{"compound": "tetragonal SrMnPF", "space_group": "P4/nmm, No. 129", "method": "DFT-r2SCAN", "u_rms of F along c at 298 K [Å]": 0.104, "rms displacement of F perpendicular to c at 298 K [Å]": 0.095}
{"compound": "orthorhombic CsMnCl3·2H2O", "space_group": "Pcca, No. 54", "method": "r²SCAN+U", "Cl a-axis RMS displacement at 298 K [Å]": 0.137, "RMS atomic displacement (Cl, b axis, 298 K) [Å]": 0.172, "u_rms of Cl along c at 298 K [Å]": 0.148}